First-principles data

1. Mg2Cd3S5 (R3m), +0.75% biaxial strain in the (0001) plane: PBEsol (remark: without LO-TO splitting) highest optical phonon frequency at Γ 380 cm-1